Simulation summary

YHf2Au7 (space group P4/mmm) by r2SCAN meta-GGA -> shear modulus G 50 GPa, Young's modulus 135 GPa
CsZn3I7 (space group P3m1) by r²SCAN+rVV10 -> shear modulus G 8 GPa, Young's modulus 19 GPa
Ti9W2O24 (space group P21) by r²SCAN+U -> shear modulus G 94 GPa, Young's modulus 237 GPa
NaO2 (space group Pnnm) by r²SCAN+rVV10 -> shear modulus G 12 GPa, Young's modulus 33 GPa
B4AsP3 (space group I-42m) by r2SCAN meta-GGA -> shear modulus G 164 GPa, Young's modulus 368 GPa
CaAu2HfO4 (space group C2/c) by r2SCAN meta-GGA -> shear modulus G 35 GPa, Young's modulus 96 GPa
V3Te (space group Pm-3n) by r2SCAN meta-GGA -> shear modulus G 107 GPa, Young's modulus 270 GPa
Pr6Y17Mg4Pt7 (space group P63mc) by GGA-PBEsol -> shear modulus G 21 GPa, Young's modulus 56 GPa